Calculations on interstitial carbon near the interface between amorphous Al2O3 and the underlying amorphous InGa3Zn2O8 (0.8 Å into the amorphous InGa3Zn2O8 from interface 2, bonded to 1 Ga + 2 O at charge +2, bonded to 1 Ga + 1 In + 1 O at charge 0, Fermi level at the VBM of amorphous InGa3Zn2O8, against graphite) with r2SCAN meta-GGA (remark: one site in one model; includes a wider rearrangement of the stack; not checked against measurements) yield a formation energy (charge +2) of -1.86 eV.
Calculations on CHCO_ads on iridium (100) with r2SCAN+rVV10//rev-vdW-DF2 (remark: the same calculation in rev-vdW-DF2 missed its lab check) yield a formation energy (against CH4(g), H2O(g) and H2(g)) of 2.20 eV.
With optB88-vdW//rev-vdW-DF2, we obtain for SiHI2 on Ni/Si-terminated NiSi(111) at an EtCp precoverage of 1.9 per nm² (cell cross-section 1.54 nm^2) (remark: the same calculation in rev-vdW-DF2 missed its lab check on clean surfaces) a formation energy (against HI(g), SiH4(g) and H2(g)) of -3.01 eV.
With HISS, we obtain for V_O defect in amorphous In-Si oxide, In/Si = 5/1 (site-averaged, E_F at the CBM, relative to ½O2) (remark: a learned potential made the glass; not checked against measurements; some of its traps are shallow in r2SCAN, and may ionise in a larger cell) a formation energy (charge 0) of 4.25 eV.
Calculations on F_i in a-Ga-Zn-O (Ga:Zn = 5:1) (site where it relaxes to a fluoride ion in charge state -1, F coordinated to two Ga atoms at 1.96 and 2.03 Å, E_F at the CBM, relative to ½F2) with DD-PBE0 (remark: a learned potential made the glass; not checked against measurements; one site in one model; includes a lasting rearrangement of the glass) yield a formation energy (charge -1) of -4.07 eV.
With r2SCAN meta-GGA, we obtain for F_i in a-Ga-Zn-O (Ga:Zn = 1:1) (site where it relaxes to a fluoride ion in the -1 charge state, F coordinated to Ga (1.85 Å) and Zn (2.06 Å), Fermi level at the CBM, relative to ½F2) (remark: a learned potential made the glass; not checked against measurements; one site in one model) a formation energy (charge -1) of -3.50 eV.
With r2SCAN+rVV10//rev-vdW-DF2, we obtain for Al(CH3)2 on the CH3-modified Al3Ti(110) slab (aluminum termination, initial CH3 surface density 8.6 per nm²) (cell cross-section 1.4 nm^2) (remark: the same calculation in rev-vdW-DF2 missed its lab check on clean surfaces; the layer rearranges into a lower form than its reference; an adsorbed state may be short-lived; the layer is metastable) a formation energy (against Al(s), CH4(g) and H2(g)) of 2.96 eV and a change in adsorption energy from the clean surface (positive if weaker) of 2.46 eV.
With HSE06 hybrid DFT, we obtain for single hydrogen atom at an oxygen vacancy site in amorphous In-Hf-Zn oxide, cation ratio In:Hf:Zn = 3:1:2 (averaged over sites, Fermi level at E_C, chemical potentials from ½O2 and ½H2) (remark: a learned potential made the glass; not checked against measurements; some of its traps are shallow in r2SCAN, and may ionise in a larger cell; at some sites another trap is over 1 eV lower) a formation energy (charge -1) of 4.36 eV.
Calculations on interstitial hydrogen near the interface between amorphous Al2O3 and the underlying amorphous InGaZnO4 (5.2 Å from interface 2 in a-Al2O3, bonded to 1 O for q = +1 and to 1 Al for q = -1, E_F at the VBM of a-InGaZnO4, relative to H2 molecules) with r2SCAN meta-GGA (remark: one site in one model; its depth differs with its charge; not checked against measurements) yield a formation energy (charge -1) of 3.55 eV.
With HISS, we obtain for interstitial O near the interface of SiO2 on 4H-SiC(1-100) (1.8 Å into the 4H-SiC from interface 2, bonded to 1 C + 1 Si at charge +2, bonded to 3 Si at charge -2, Fermi level at the VBM of 4H-SiC, against O2 molecules) (remark: one site in one model; includes a wider rearrangement of the stack; not checked against measurements) a formation energy (charge -1) of 3.99 eV.
Calculations on SiHCl2 adsorbed on Si-terminated IrSi(011) (axes b < a < c) precovered with 4.4 PF3 per nm² (cell cross-section 1.57 nm^2) with rev-vdW-DF2 (remark: this method missed its lab check on clean surfaces) yield a formation energy (against HCl(g), SiH4(g) and H2(g)) of -1.81 eV.
With RPBE//rev-vdW-DF2, we obtain for adsorbed O atom on RuAl(110) with mixed Al–Ru termination (remark: the same calculation in rev-vdW-DF2 missed its lab check) a formation energy (against H2O(g) and H2(g)) of -0.28 eV.
Calculations on CF2C(O)O adsorbed on Rh(100) with rev-vdW-DF2 (remark: this method missed its lab check) yield a formation energy (against H2O(g), CH4(g), HF(g) and H2(g)) of 3.55 eV.
With r2SCAN+rVV10//rev-vdW-DF2, we obtain for SiHCl2 adsorbed on Si-terminated PtSi(011) (axes b < a < c) precovered with 3.8 CH2CHCH2 per nm² (1.58 nm² cell) (remark: the same calculation in rev-vdW-DF2 missed its lab check on clean surfaces) a formation energy (against HCl(g), SiH4(g) and H2(g)) of -2.44 eV and a change in adsorption energy from the clean surface (positive if weaker) of 0.41 eV.
Calculations on atomic H adsorbed on Ru/Si-terminated CsCl-type RuSi(110) precovered with 6.2 CO per nm² (cell cross-section 0.97 nm^2) with r2SCAN+rVV10//rev-vdW-DF2 (remark: the same calculation in rev-vdW-DF2 missed its lab check on clean surfaces) yield a formation energy (against H2(g)) of -0.30 eV and a change in adsorption energy from the clean surface (positive if weaker) of -0.02 eV.
With HISS, we obtain for a vacant oxygen site near the boundary between (001)-oriented SnO and its amorphous Al2O3 overlayer (in a-Al2O3, 2.6 Å from interface 2, site bonded to 3 Al, E_F at the SnO VBM, referenced to molecular O2) (remark: one site in one model; a lower structure may be missing; not checked against measurements) a formation energy (charge +2) of 5.85 eV.
With HSE06 hybrid DFT, we obtain for the H interstitial near the interfaces of a ZrO2/SiO2/Si(001) gate stack (0.4 Å into the amorphous ZrO2 from interface 2, the first interface of SiO2 with ZrO2, bonded to 1 O at charge +1, bonded to 2 Zr at charge -1, Fermi level at the VBM of Si, against H2 molecules) (remark: one site in one model; its depth differs with its charge; not checked against measurements) a formation energy (charge -1) of 0.82 eV.
With rev-vdW-DF2, we obtain for SiH3SiH2 adsorbed on Ru(10-15) precovered with 2.4 Me-amd per nm² (1.69 nm² cell, Me-amd: N,N'-dimethylacetamidinate) (remark: this method missed its lab check on clean surfaces; an adsorbate has partly split; an adsorbed state may be short-lived) a formation energy (against SiH4(g) and H2(g)) of -3.84 eV.
With HSE06 hybrid DFT, we obtain for an As vacancy near the interface of Al2O3 on As-terminated In0.5Ga0.5As(001) (6.8 Å into the In0.5Ga0.5As from interface 1, the upper As-terminated (001) face of In0.5Ga0.5As against Al2O3, at a site bonded to 2 Ga + 2 In, Fermi level at the VBM of In0.5Ga0.5As, against grey As) (remark: one site in one model; the defect moves or rebonds away from this site; not converged with the cell's size; not checked against measurements) a formation energy (charge -3) of 5.37 eV.
Calculations on Zr(CH3CH(CH2)CH3)Br3 adsorbed on Al-terminated D023-ZrAl3(110) with r2SCAN+rVV10//rev-vdW-DF2 (remark: the same calculation in rev-vdW-DF2 missed its lab check) yield a formation energy (against Zr(s), HBr(g), CH4(g) and H2(g)) of -4.27 eV.
Calculations on Ga_Hf defect near the interface between amorphous HfO2 and the amorphous InGaZn4O7 beneath it (1.2 Å into the amorphous HfO2 from interface 2, at a site bonded to 6 O, Fermi level at the VBM of amorphous InGaZn4O7, against α-Ga and hcp Hf) with r2SCAN meta-GGA (remark: one site in one model; not checked against measurements) yield a formation energy (charge 0) of 6.68 eV.
With HISS, we obtain for a single oxygen vacancy near the interface between (100)-oriented orthorhombic HfO2 and the amorphous SiO2 beneath it (5.9 Å into the amorphous SiO2 from interface 2, at a site bonded to 2 Si, Fermi level at the VBM of orthorhombic HfO2, against O2 molecules) (remark: one site in one model; not checked against measurements) a formation energy (charge +2) of 1.16 eV, a formation energy (charge +1) of 4.13 eV and a formation energy (charge 0) of 5.45 eV.
With optB88-vdW//rev-vdW-DF2, we obtain for Me-amd adsorbed on Al-terminated Ni2Al3(10-11) (Me-amd: N,N'-dimethylacetamidinate) (remark: the same calculation in rev-vdW-DF2 missed its lab check) a formation energy (against CH4(g), NH3(g) and H2(g)) of 1.67 eV.
Calculations on OH adsorbed on N(CH3)2-precovered Mo(321) with 3.6 N(CH3)2 per nm² (cell cross-section 1.11 nm^2) with optB88-vdW//rev-vdW-DF2 (remark: the same calculation in rev-vdW-DF2 missed its lab check on clean surfaces) yield a formation energy (against H2O(g) and H2(g)) of -1.55 eV and a change in adsorption energy from the clean surface (positive if weaker) of 0.31 eV.